Computed values

At the r2SCAN+SOC level, BaCa2Zn2Ga2 (R-3m) (remark: doubtful: it includes the strain energy of another functional's geometry) shows an E_f of -0.41 eV per atom.
According to PBEsol, Cu2Sn2P3Sb (C2) has an E_f of 0.01 eV per atom.
According to SCAN+rVV10, fergusonite LuNbO4 (remark: doubtful: it includes the strain energy of another functional's geometry) has an E_f of -3.54 eV per atom.
At the HSE06 level, Zr3FeAl3Si2 (P-62m) (remark: doubtful: it includes the strain energy of another functional's geometry) shows an E_f of -0.58 eV per atom.
At the HSE06 level, Ti2CoCu3Al2 (Pm) shows an E_f of -0.10 eV per atom.
At the r2SCAN+SOC level, Hg2Zn3Se5 (Imm2) (remark: doubtful: it includes the strain energy of another functional's geometry) shows an E_f of -0.61 eV per atom.
According to r2SCAN, VMo2B2 (P4/mbm) has an E_f of -0.62 eV per atom.
At the SevenNet-l3i5 (machine-learned potential) level, Ruddlesden-Popper Ba2SnO4 (I4/mmm) shows an E_f of -2.34 eV per atom.